First-principles data

When Nb-site vanadium in MoNbS4 (P-6m2) (1 in 4) is calculated with PET-OMat-S (machine-learned potential) (remark: doubtful: it includes the strain energy of another functional's geometry), the substitutional energy is 0.43 eV. We ran DFT (r2SCAN) on Ga substituting for Ge (next to 2 Ge and 2 Si) in SiGe (Pmma) (1 in 16) (remark: doubtful: it includes the strain energy of another functional's geometry) and found that its substitutional energy is 0.43 eV.